Computed values

At the r2SCAN+rVV10 level, a surface Ga atom (bonded to 3 O, and to Cl of the adsorbate; 1.1 Å below the adsorbate-free surface's top heavy atom) beside reacted MoO2Cl2 (split into ClMoO2 (on O) and Cl (on Ga)) on a-InGaZnO4 (6.9 OH/nm²) (coverage 0.86 per nm²) (remark: one small patch, and a learned potential made the glass; the surface is metastable, as it has a lower form; other products may be lower) shows a shortest Ga–O bond length of 1.82 Å, a longest Ga-O bond distance of 1.90 Å and a Ga–Cl bond length to the adsorbate of 2.18 Å.
At the r2SCAN+rVV10 level, a surface Ga atom (bonded to 3 O, and to O of the adsorbate; 0.1 Å below the adsorbate-free surface's top heavy atom) beside reacted hexafluoroacetylacetone (enol) (split into C5HF6O2 (on Ga and O) and H (on O)) on pristine β-Ga2O3(010) (coverage 0.73 per nm²) (remark: the surface is metastable, as it has a lower form; other products may be lower) shows a shortest Ga–O bond length of 1.82 Å, a longest Ga-O bond distance of 1.87 Å and a Ga–O bond length to the adsorbate of 1.83 Å.